compound & system & functional & remark & result \\
\hline
Ni adatom on the Ni/Si-terminated (110) surface of Cu3Au-type Ni$_3$Si & bulk-truncated surface, most stable termination & RPBE & the same calculation in r2SCAN missed its lab check on pure metals' adatoms; uses lower magnetic states in which it wasn't relaxed & migration barrier (along [001]) 1.05 eV; activation energy of diffusion, formation plus migration (along [001], stoichiometric crystal at 300 °C) 1.35 eV; migration barrier (across [001]) 1.05 eV; activation energy of diffusion, formation plus migration (across [001], stoichiometric crystal at 300 °C) 1.35 eV \\
reaction between the adsorbates Al(CH$_3$CH(CH$_2$)CH$_3$) and H that leaves one Al adatom and surface-bound CH$_3$CH(CH$_3$)CH$_3$ on IrAl(110) terminated by aluminum and iridium & - & rev-vdW-DF2 & - & Al-C distance in the transition state (breaking bond) 2.17 Å; C-H distance in the transition state (forming bond) 1.42 Å; magnitude of the transition state's imaginary frequency (rigid slab) 1257 cm-1; net Bader charge on the adsorbate in the transition state 1.23 e; zero-point correction to the forward barrier -0.03 eV \\
gas-phase DEA reaction SeF$_5$ + e⁻ → SeF$_4$⁻ + F & - & CCSD(T)//ωB97X-D3(BJ) & not checked against measurements & thermochemical threshold energy at 0 K -0.90 eV \\
a-HfO$_2$ with OH coverage of 6.7 nm⁻² & surface Hf atom (bonded to 6 O, and to N of the adsorbate; 3.3 Å below the adsorbate-free surface's top heavy atom) beside intact adsorbed N2H4, surface concentration Γ = 0.84 nm⁻² & r²SCAN+rVV10 & one small patch, and a learned potential made the glass & shortest bond length Hf-O 2.00 Å; longest bond length Hf-O 2.27 Å; bond length Hf-N (to the adsorbate) 2.48 Å \\
gaseous GeCl(NH2) & name: amidochlorogermanium & ωB97M-V//ωB97X-D3(BJ) & - & change in the cation's energy on relaxing from the neutral's geometry -0.44 eV; change in the anion's energy on relaxing from the neutral's geometry -0.43 eV \\
β-Si$_3$N$_4$ & B substituting for Si next to C substituting for N, charge +1, spin 1/2, on the N site with 3 Si at a mean 1.73 Å, about C1 symmetry, nucleus: B with 3 N at 1.47 to 1.50 Å, part of the defect, 2.72 Å from the atom with the most spin & PBEsol on HSE06 geometries & - & isotropic ¹¹B hyperfine coupling a -0.25 MHz; axial ¹¹B hyperfine coupling b (A∥ = a + 2b) 0.98 MHz; quadrupole coupling eQVzz/h of ¹¹B 3.07 MHz; net spin on the atom (in its Voronoi cell) 0.014 electrons \\
amorphous Ta$_2$O$_5$ with 4.7×10¹⁴ OH/cm² & reaction O-H* + Mo(C6H6)2 → O-Mo(C6H6)(C6H6·H)*, 1.27 nm² of surface per supercell & rev-vdW-DF2//r²SCAN+rVV10 & r2SCAN+rVV10 missed its lab check on barriers; a lower path may exist; one patch of a glass that a learned potential made; the slab has a lower form & activation barrier (from the adsorbed state) 1.10 eV \\
intermediate in the aqueous cleavage of the Ge-O bond of Ge(OH)2F-OSiH3 (a cluster model of SiGe's oxide) by OH⁻ & 3 further explicit waters, etchant at 1 mol/L, associative path; at this point: adduct & ωB97M-V/SMD//B3LYP-D4 & - & Ge-O Wiberg bond order (bond to the leaving group) 0.56; intrinsic atomic orbital charge on the central Ge 1.75 e; intrinsic atomic orbital charge on the leaving O -1.00 e \\
two-step (AB) thermal ALD of Mo on single-crystal Mo(321), A = MoF$_6$, B = N$_2$H$_4$ & doses: 10 Pa for 2 s then 100 Pa for 10 s, with 5 s purges & a mean-field microkinetic model on r²SCAN+rVV10//rev-vdW-DF2 (worse than guessing on published processes) & this model missed its lab check; every site acts as a step edge in the model; saturation is unsure, as dense layers rebuild the surface; no growth of Mo, with solid MoN favoured; that may be false, as this functional puts deposition too far uphill & net Mo growth per cycle (100 °C) 0.00 atoms/nm²; net Mo growth per cycle (200 °C) 0.00 atoms/nm² \\
[CrF$_2$(H$_2$O)$_4$]⁺ cation in water & S = 3/2 state in an octahedral environment & B3LYP-D4/C-PCM with no outer waters & - & bond length from Cr to F 1.858 Å; bond length from Cr to water 2.033 Å \\
single S adatom on a freestanding 1T-HfS$_2$ monolayer & - & dielectric-dependent range-separated hybrid r²SCAN & one charge is never the lowest in HSE06 (negative U); such values missed their lab check & transition level above valence band (0/-1) 3.06 eV; transition level below conduction band (0/-1) 0.00 eV; transition level relative to the vacuum level (0/-1) -4.44 eV; transition level above valence band (-1/-2) 1.99 eV; transition level below conduction band (-1/-2) 1.07 eV; transition level relative to the vacuum level (-1/-2) -5.51 eV \\
GaMe2(OiPr) adsorbed on α-cristobalite SiO2(101) with 4.9 single silanols per nm² & molecular adsorption, coverage 0.61 nm⁻² & r²SCAN+rVV10 & - & deformation energy of the surface 0.51 eV; deformation energy of the adsorbate 0.46 eV; interaction energy of the deformed adsorbate and surface -2.44 eV; nonlocal dispersion term of the adsorption energy -0.37 eV \\